{"formula": "bulk Janus 3R-MoSeS", "xc": "HSE06+SOC", "S (undoped, τ ∝ 1/DOS, 900 K) [μV/K]": 618}
{"formula": "magnesium zinc phosphide MgZn₂P₂", "sg": "P-3m1, no. 164", "case": "electrons as charge carriers", "xc": "HSE06+SOC", "thermopower S with 1e+18 carriers/cm³ at 900 K [μV/K]": -632, "thermopower S with 1e+19 carriers/cm³ at 900 K [μV/K]": -437, "thermopower S with 1e+20 carriers/cm³ at 900 K [μV/K]": -248, "thermopower S with 1e+21 carriers/cm³ at 900 K [μV/K]": -103}
{"formula": "gallium ruthenium fluoride GaRuF₆", "sg": "R-3, no. 148", "case": "600 K", "xc": "r2SCAN", "wavenumber below which vibrational modes carry 50% of the heat current [cm^-1]": 73, "wavenumber below which vibrational modes carry 90% of the heat current [cm^-1]": 191}
{"formula": "niobium nitride NbN", "sg": "Fm-3m, no. 225", "case": "Nb 3d core-level photoemission, reference: niobium, in space group 229", "xc": "r2SCAN", "binding energy with respect to EF [eV]": 204.28, "binding energy shift ΔEB [eV]": 1.98, "initial-state core-level shift [eV]": 2.31, "relaxation contribution to the binding energy shift [eV]": -0.33}
{"formula": "copper gallium chloride CuGaCl₄", "sg": "P-42c, no. 112", "case": "electrons as charge carriers", "xc": "r²SCAN+SOC", "thermopower S with 1e+18 carriers/cm³ at 900 K [μV/K]": -554, "thermopower S with 1e+19 carriers/cm³ at 900 K [μV/K]": -357, "thermopower S with 1e+20 carriers/cm³ at 900 K [μV/K]": -173, "thermopower S with 1e+21 carriers/cm³ at 900 K [μV/K]": -48}
{"formula": "SeO₂", "sg": "P2₁2₁2₁, no. 19", "xc": "r²SCAN+rVV10", "Se phonon band center [cm^-1]": 235, "O phonon band center [cm^-1]": 421}
{"formula": "NdBi₂O₄Br", "sg": "P4/mmm, no. 123", "case": "600 K", "xc": "r2SCAN", "lattice thermal conductivity along the a axis within a single 100 nm grain [W m-1 K-1]": 3.3, "lattice thermal conductivity κL of an individual 100 nm crystallite along the b axis [W m-1 K-1]": 3.3, "κL along c in a single 100 nm grain [W m-1 K-1]": 0.54}
{"formula": "Hf-Rh-Zn-In compound HfRh₄Zn₂In", "sg": "P4/mmm, no. 123", "xc": "PBEsol+SOC", "resistivity at 300 K with current parallel to a [μΩ·cm]": 8.7, "c-axis resistivity at 300 K [μΩ·cm]": 7.4}
{"formula": "CdSe", "sg": "R3m", "xc": "r²SCAN+rVV10", "heat capacity per unit mass at 300 K [kJ/(kg K)]": 0.252}
{"formula": "AuPO₄", "sg": "C2/c, no. 15", "xc": "r2SCAN", "largest ωLO among the polar modes [cm^-1]": 1115}
{"formula": "double perovskite Bi₂FeCrO₆", "xc": "r²SCAN+U and HSE06", "static dielectric constant ε0": 44.4}
{"formula": "platinum aluminum chromium oxide PtAlCrO₆", "sg": "P4₂nm, no. 102", "case": "300 K", "xc": "r2SCAN", "wavenumber below which vibrational modes carry 50% of the heat current [cm^-1]": 84, "wavenumber below which vibrational modes carry 90% of the heat current [cm^-1]": 163}